Simulation summary

rev-vdW-DF2//r2SCAN+rVV10 run on a-SiO2 (4.1 OH/nm²), inhibitor layer of hexafluoroacetylacetone (enol) (bound by Hhfac + OH* → C5HO2F6* + H2O), 1.45 nm² cell (remark: r2SCAN+rVV10 missed its lab check on layers' densities and losses; one patch of a glass that a learned potential made; the full layer is unfavourable at 200 °C and 100 Pa; the slab has a lower form; this layer may not form) finished: saturated surface coverage, with filling stopped when sites run out or the energy gain per further molecule is more than 0.5 eV below that of the first = 2.8 molecules per nm²